DFT results

We ran r2SCAN on Br1 Cl5 Rb2 Zr1 (I4mm) and found that its energy of mixing from Rb2ZrBr6 and Rb2ZrCl6 in the Fm-3m structure is 2.426 meV/atom.